| Formula | Case | Theory | Remark | Result |
|---|---|---|---|---|
| a free-standing (210) film of 3 cation layers cut from antipolar orthorhombic (Pbca) HfO2 | indexed on a 10.0 × 5.2 × 5.0 Å cell, bare | one-shot HSE06 on r2SCAN+rVV10 orbitals and geometries | not checked against measurements; it may have no barrier to the lower form; only metastable | surface energy γ (mean of both faces) 1.87 J/m^2; relative energy ΔE referenced to monoclinic P21/c bulk 1474.8 meV per cation |
| Pca2_1 Hf0.5Zr0.5O2 (110) slab in vacuum (8 cation layers) | polar axis: c, ordering: alternate Hf and Zr planes, adsorbate loading per face: 1 HCl per 37 Å² | one-shot HSE06 on r2SCAN+rVV10 orbitals and geometries | not checked against measurements | surface energy γ (mean of both faces, relative to the crystal and free HCl at 0 K) 0.48 J/m^2; relative energy ΔE taking the bulk m-phase (P21/c) and isolated HCl at 0 K as zero 205.1 meV per cation; bulk energy difference ΔE, parent phase minus monoclinic (P21/c) phase 66.7 meV per cation; adsorption energy per HCl relative to the bare film (negative if favorable) -2.552 eV |
| slab model of the monoclinic ZrO2 (-111) surface (P21/c, free-standing, 5 cation layers) | 3 HCl adsorbed on each surface per 44 Å² cell | one-shot HSE06 on r2SCAN+rVV10 orbitals and geometries | not checked against measurements | surface energy γ (mean of both faces, relative to the crystal and free HCl at 0 K) -0.25 J/m^2; relative energy ΔE taking the bulk m-phase (P21/c) and isolated HCl at 0 K as zero -69.5 meV per cation; adsorption energy per HCl relative to the bare film (negative if favorable) -1.195 eV |